First-principles data

r2SCAN meta-GGA predicts that MgPd5Au6 [P-3m1, trigonal] has a density of 14.78 g/cm³, an energy above competing phases of 21 meV/atom, a cohesive energy of 3.78 eV/atom and a states at Fermi level of 0.32 per eV per atom.
r2SCAN meta-GGA gives Ti7In2B12 [R-3m, rhombohedral] a density of 5.36 g/cm³, an energy above competing phases of 26 meV/atom, a cohesive energy of 6.30 eV/atom and a states at Fermi level of 0.22 per eV per atom.
r2SCAN meta-GGA gives Ca3Pd15Bi2 [P6_3/mmc, hexagonal] a density of 10.29 g/cm³, an energy above competing phases of 48 meV/atom, a cohesive energy of 4.02 eV/atom and a states at Fermi level of 0.35 per eV per atom.
r2SCAN meta-GGA gives TaGaAs [P4/nmm, tetragonal] a density of 10.69 g/cm³, an energy above competing phases of 82 meV/atom, a cohesive energy of 4.95 eV/atom and a states at Fermi level of 0.36 per eV per atom.
r2SCAN meta-GGA gives CaAl2O4 [Cmcm, orthorhombic] a density of 3.96 g/cm³, an energy above competing phases of 92 meV/atom and a cohesive energy of 6.18 eV/atom. Experiment gives CaAl2O4 (P21/c) a density of 2.98 g/cm³.
r2SCAN meta-GGA predicts that chalcopyrite MgSiP2 has a density of 2.28 g/cm³, an energy above competing phases of -77 meV/atom and a cohesive energy of 3.81 eV/atom. When it is measured, the density is 2.29 g/cm³ (chalcopyrite, from lattice constants).
r²SCAN+rVV10 gives Ni(BF4)F2 [C2/m, monoclinic] a density of 3.46 g/cm³, an energy above competing phases of 41 meV/atom and a cohesive energy of 4.53 eV/atom.
r2SCAN meta-GGA predicts that Y3Pt [Pnma, orthorhombic] has a density of 6.84 g/cm³, an energy above competing phases of -7 meV/atom, a cohesive energy of 5.27 eV/atom and a states at Fermi level of 0.97 per eV per atom.
HSE06 hybrid DFT gives KDyS2 [R-3m, rhombohedral] a density of 4.26 g/cm³ and an energy above competing phases of -195 meV/atom.
r2SCAN meta-GGA gives Mg21Ti6O26 [Fm-3m, cubic] a density of 3.98 g/cm³, an energy above competing phases of 49 meV/atom and a cohesive energy of 5.44 eV/atom.
r²SCAN+rVV10 predicts that BeCO3 [I4_1/acd, tetragonal] has a density of 2.25 g/cm³, an energy above competing phases of 11 meV/atom and a cohesive energy of 6.08 eV/atom.
r²SCAN+D4 predicts that BSe [Cmc2_1, orthorhombic] has a density of 4.47 g/cm³ and an energy above competing phases of -51 meV/atom.
r2SCAN meta-GGA predicts that Mo4GaAlB4 [P2/c, monoclinic] has a density of 7.87 g/cm³, an energy above competing phases of 23 meV/atom, a cohesive energy of 5.80 eV/atom and a states at Fermi level of 0.24 per eV per atom.
r2SCAN meta-GGA predicts that rammelsbergite (NiAs2) [Pnnm, orthorhombic] has a density of 7.10 g/cm³, an energy above competing phases of -55 meV/atom, a cohesive energy of 3.74 eV/atom and a states at Fermi level of 0.39 per eV per atom. When it is measured, the density is 7.1 g/cm³ (rammelsbergite).
r²SCAN+rVV10 predicts that Pt2Cu [C2/m] has a density of 17.90 g/cm³, an energy above competing phases of 14 meV/atom, a cohesive energy of 5.59 eV/atom and a states at Fermi level of 0.71 per eV per atom.
r2SCAN meta-GGA predicts that Zr3Al4C6 [R-3m, rhombohedral] has a density of 4.76 g/cm³, an energy above competing phases of 33 meV/atom, a cohesive energy of 6.52 eV/atom and a states at Fermi level of 0.15 per eV per atom.